Simulation summary

| formula | case | functional | work function φ [eV] |
|---|---|---|---|
| FeBr₂ | two-dimensional crystal | DFT (LDA) | 5.24 |